Computed values

PBEsol on rescaled r2SCAN geometries run on elemental ruthenium [P6₃/mmc, no. 194], freestanding (10-10) thin film (t = 2.35 nm), 20 atomic layers, both faces Ru-terminated and cut 0.78 Å above the next layer (remark: functionals differ widely on its moments) finished: N(E_F) = 0.932 states/(eV atom)
LAK on r2SCAN geometries run on a-InGaZnO₄, O atom (bonded to 2 Ga and 1 Zn; 3.94 Å from the defect) at an O vacancy holding one H (charge +1; as H on metal; the missing O was bonded to 2 In and 1 Ga; nearest metals Ga at 1.8 Å, In at 2.2 Å, In at 3.0 Å, Ga at 3.7 Å and Ga at 3.7 Å) (remark: such values missed their lab check; a learned potential made the glass) finished: NQCC C_Q for ¹⁷O = 5.12 MHz
ωB97M-V//ωB97X-D3(BJ) run on the gas-phase dissociative ionization e⁻ + B(SH)2 → B(SH) + SH⁺ + 2 e⁻ (remark: not checked against measurements) finished: 0 K thermochemical limit for the reaction = 13.73 eV
PBE0-D3(BJ)//ωB97X-D3(BJ) run on unimolecular decomposition of RhCl(PF₃)₂(g) to Rh(PF₃)₂(g) and Cl(g) (remark: not checked against measurements) finished: 0 K bond dissociation energy = 3.65 eV
r2SCAN+rVV10 run on (100) HfF₄ surface, reaction Hf(NMe2)2* + F* + HNMe2(g) → Hf(NMe2)3* + HF(g) at a top Hf atom (originally bonded to 6 F), 1.52 nm² cell (remark: not checked against measurements; a state may be metastable) finished: ligand uptake energy (negative = exothermic) = 2.11 eV
r2SCAN+rVV10 run on a free-standing (010) film of 6 cation layers cut from polar orthorhombic (Pca21) ZrO2, polar axis c, with 1 H2O taken up on each face per 27 Å² cell (remark: not checked against measurements; sensitive to the arrangement of H; the k-mesh can miss a band edge) finished: ionization energy averaged over both surfaces = 6.84 eV, electron affinity referenced to the mean vacuum level of the two surfaces = 2.46 eV, theoretical energy band gap (counting any surface states) = 4.38 eV
rev-vdW-DF2 run on reaction 31 Ni(tmeda)Cl2(g) + 12 SiCl4(g) + 55 H2(g) → Ni31Si12(s) + 31 tmeda(g) + 110 HCl(g), tmeda: tetramethylethylenediamine (remark: this method missed its lab check, putting depositions too far uphill) finished: ZPE-uncorrected reaction energy (electronic energies only) = 34.74 eV, reaction free energy at 200 °C with each gas at 1 bar = -5.89 eV, reaction free energy at 300 °C with each gas at 1 bar = -13.73 eV, reaction free energy at 400 °C with each gas at 1 bar = -21.50 eV
r2SCAN meta-GGA run on amorphous In-Ga-Zn oxide (In:Ga:Zn = 2:1:1), In atom (bonded to 6 O; 3.97 Å from the defect) at an O vacancy (charge +2; the missing O was bonded to 3 In and 1 Zn; nearest metals In at 2.2 Å, In at 2.6 Å, Zn at 2.7 Å, In at 2.7 Å and In at 3.3 Å) (remark: not checked against measurements; a learned potential made the glass; includes a lasting rearrangement of the glass; without the cell's charged background, about 0.2 eV higher per unit of positive charge; with the core hole its sign may differ) finished: In 1s binding energy shift in the initial-state approximation, relative to the In mean in the pristine film = -0.14 eV, In 1s binding energy shift in the initial-state approximation, relative to the same atom without the defect = 0.29 eV
PBEsol on r2SCAN geometries run on amorphous SiO2 with 1.4 free OH per nm², one impact of a neutral 50 eV Ar atom, incident at 30° from the normal, on a line that passes 1.84 Å from O 1.0 Å below the top and 1.53 Å from O 2.8 Å below the top, slab at 0 K, at the moment of the greatest force on the projectile (remark: not checked against measurements; one trajectory, not a mean; a learned potential made the glass) finished: system potential energy measured from that of the unperturbed target and the free projectile = 18.14 eV
RPBE + Boltzmann transport run on L11 PtCu [R-3m] (remark: the same calculation in r2SCAN missed its lab check) finished: electron mean free path λ along a at 295 K, from the ρλ product and the phonon-limited resistivity = 21.6 nm, electron mean free path in the c direction at 295 K, as the ρλ product over the electron-phonon resistivity = 30.6 nm, current-weighted electron mean free path along the a axis at 295 K = 23.6 nm, c-axis electron mean free path at 295 K (current-weighted average) = 31.2 nm
RPBE//rev-vdW-DF2 run on H transfer from adsorbed H₂O to the Ni/Si-terminated NiSi(010) surface (unit cell with b < a < c) to give OH* and H* finished: forward activation barrier from the adsorbed reactant = 0.19 eV, transition-state energy relative to the gas-phase reactant = 0.05 eV
transition-state theory on rev-vdW-DF2//r2SCAN+rVV10 run on NH₂/NH-terminated amorphous Si₃N₄ (4.3 NH₂/nm², 4.3 NH/nm²), methoxytrimethylsilane adsorbed, 1.16 nm² cell (remark: not checked against measurements; one patch of a glass that a learned potential made; the slab has a lower form) finished: k_B T² d ln k_des/dT for molecular desorption at 250 °C = 0.52 eV, log10[k_des,mol (s⁻¹)] at 150 °C = 11.2, log10[k_des,mol (s⁻¹)] at 250 °C = 12.4
HSE06 + Boltzmann transport with a constant mean free path run on YRu3B2 [P6/mmm], r2SCAN structure (remark: the same calculation in r2SCAN missed its lab check) finished: initial slope dρ_H/dB of the ordinary Hall resistivity for B ∥ a at 295 K (negative if electron-like) = 0.976 ×10⁻¹⁰ m³/C, weak-field ordinary Hall constant at 295 K for a c-axis field (positive if hole-like) = 2.02 ×10⁻¹⁰ m³/C, direction-averaged ordinary low-field Hall coefficient R_H at 295 K (negative for electrons) = 1.32 ×10⁻¹⁰ m³/C
harmonic transition-state theory on RPBE//rev-vdW-DF2 run on dissociation of SiBrI₂* into SiI₂* and Br* on Si-terminated hexagonal MoSi₂(10-11) (remark: the surface itself rearranges) finished: decadic logarithm of the forward rate coefficient in s⁻¹ at 200 °C = 9.6, decadic logarithm of the forward rate coefficient in s⁻¹ at 300 °C = 10.2, decadic logarithm of the forward rate coefficient in s⁻¹ at 400 °C = 10.6, log10 of the backward rate constant in site⁻¹ s⁻¹ at 300 °C and unit coverages = 4.0
LAK on r2SCAN geometries run on non-crystalline Ga-Zn oxide of metal composition Ga:Zn = 5:1, Ga atom (neighbours O at 1.86, 1.88 and 1.88 Å; H at 1.71 Å; nearest metal Ga at 2.74 Å; 1.57 Å from the defect) at an O vacancy holding one H (charge 0; as H on metal; the missing O was bonded to 3 Ga; nearest metals Ga at 1.6 Å, Ga at 1.8 Å, Ga at 2.0 Å, Ga at 3.5 Å and Ga at 3.5 Å) (remark: a learned potential made the glass; the structure isn't a minimum in HSE06; this form is never the stable one in HSE06) finished: s-like net spin within the atom's PAW radius = 0.017 electrons, α minus β p-electron population in the atom's PAW sphere = 0.037 electrons, spin-up minus spin-down d occupation in the atom's PAW sphere = 0.024 electrons
CCSD(T)//PBE0-D3(BJ) run on gas-phase reaction TeCl(OEt) → TeCl + OEt (remark: not checked against measurements; spin-orbit coupling is treated only roughly) finished: enthalpy of bond dissociation at 298 K = 226.4 kJ mol⁻¹
r2SCAN + one-dimensional multiphonon theory with HSE06 coupling run on monoclinic hafnium(IV) oxide [P2₁/c, no. 14], Br substituting for O, on the O site with 3 Hf neighbours at a mean 2.08 Å, net spin 0 μB at charge +1 and 1 μB at charge 0 (remark: from an extrapolated curve; near or past the s-wave limit, so it only shows fast capture; such values missed their lab check badly, and real capture can be far faster) finished: direct MPE electron capture cross section at 300 K (initial charge +1) = 1.1e-13 cm²
DLPNO-CCSD(T)/CBS//B3LYP-D4 plus ωB97M-V/SMD solvation run on the aqueous oxidation of the Si-Si bond of SiH3-SiH3 (a cluster model of silicon) by H2O2 with HCl, 3 further explicit waters, etchant at 1 mol/L, its parts already together, an alternative to the lowest path found, multistep oxidation (remark: this method missed its lab check) finished: largest free energy barrier at 25 °C measured from the reactants or any preceding minimum = 149.7 kJ mol⁻¹
HSE06 hybrid DFT run on bixbyite diindium trioxide [Ia-3, no. 206], Mo substituting for In, on the In site with 6 O neighbours at a mean 2.19 Å, net spin 1 μB at charge +2 and 2 μB at charge +1, in a metastable form at charge +2 (remark: such values missed their lab check) finished: Franck–Condon energy E_FC in final charge state +2, from the ground-state geometry of initial charge state +1 = 0.89 eV, S (q = +2, from the q = +1 geometry) = 15, effective phonon frequency ħΩ for charge state +2 in the +2/+1 configuration coordinate diagram = 54 meV, Franck–Condon energy E_FC in final charge state +1, from the ground-state geometry of initial charge state +2 = 0.88 eV, S (q = +1, from the q = +2 geometry) = 16, effective phonon frequency ħΩ for charge state +1 in the +2/+1 configuration coordinate diagram = 52 meV
ωB97X-D3(BJ) run on gaseous TaCl4(dmp)⁻, doublet, anion of: tetrachloro(3-dimethylaminopropyl)tantalum finished: highest Cl Hirshfeld spin population = 0.06, Hirshfeld spin population on the 3-dimethylaminopropyl ligand = 0.04
r2SCAN+rVV10 run on free-standing (-111) slab of monoclinic (P21/c) Hf₀.₅Zr₀.₅O₂ with 8 cation layers, Hf and Zr in alternate planes, with 4 H2O taken up on each face per 44 Å² cell (remark: not checked against measurements; some molecules are loosely bound and turn easily; sensitive to the arrangement of H) finished: mean Bader charge of the cations in cation layer 7 from the higher-vacuum-level face = 2.67 e, mean Bader charge of the cations in cation layer 8 from the higher-vacuum-level face = 2.67 e
DFT (PBEsol) run on pseudomorphic Ru/Ni(100) (remark: the same calculation in r2SCAN+rVV10 missed its lab check on wetting) finished: formation energy per atom of monolayer 1 relative to the unstrained bulk metal (negative = wetting) = 0.58 eV, surface energy change Δγ at 1 ML, with the film metal referenced to its bulk = 1.54 J/m^2, binding energy per atom of the first monolayer relative to free atoms (positive = bound) = 7.19 eV
ωB97M-V//r2SCAN+rVV10 run on Ge(110):H, reaction AsH3(g) + H* → AsH2* + H2(g) (exchange with a surface group; the two bonds swap partners) at a surface Ge atom, 1.36 nm² cell (remark: not checked against measurements) finished: adsorption energy before reaction (negative if bound) = -0.18 eV, reaction energy from separated reactants to separated products = -0.44 eV, reaction energy ΔE, separated reactants → adsorbed products (before desorption) = -0.49 eV, energy needed to release the adsorbed product into the gas phase = 0.05 eV
HSE06-D3(BJ)//r2SCAN+rVV10 run on a-WO₃ surface (4.1 OH nm⁻²) representing the native oxide of tungsten, reaction [C4H12NSi]H* + Hf(NMe2)4 → [C4H12NSi]Hf(NMe2)3* + HNMe2 (Hf(NMe2)4 = tetrakis(dimethylamido)hafnium) at a full inhibitor layer of bis(dimethylamino)dimethylsilane (bound by SiMe2(NMe2)2 + 2 H* → SiC4H13N* + C2H7N; 2.0 per nm²), less one molecule per cell,, 1.46 nm² cell (remark: not checked against measurements; one patch of a glass that a learned potential made) finished: apparent barrier (transition state vs. separated reactants) = -0.17 eV, ΔE‡ (from the adsorbed state) = 0.79 eV, ΔE_r for forming the adsorbed products from the non-interacting reactants = -0.88 eV, reaction energy from the separated reactants to the separated products = -0.21 eV